First-principles data

[r2SCAN+rVV10] Al2O3(0001) (α phase, clean surface), Cl atom (bonded to Al of the surface) of reacted WCl6 (split into Cl5OW (with O from the slab, on Al) and Cl (on Al)), coverage 0.73 per nm² (remark: other products may be lower): adsorbate–substrate bond distance d(Cl–Al) = 2.11 Å, height relative to the topmost heavy atom of the surface before adsorption = 2.9 Å
[r2SCAN+rVV10] amorphous Ta2O5 with 4.7 OH per nm², Cl atom (in CH3AlCl; bonded to Al; accepting an H bond from O) of the adsorbed product of the step O-H* + AlMe2Cl → O-AlMeCl* + CH4, coverage 0.79 per nm² (remark: one small patch, and a learned potential made the glass; the surface is metastable, as it has a lower form; the product may have lower forms): Cl–Al bond length = 2.21 Å, H···acceptor distance of the hydrogen bond accepted from O = 2.31 Å, height relative to the topmost heavy atom of the surface before adsorption = 0.2 Å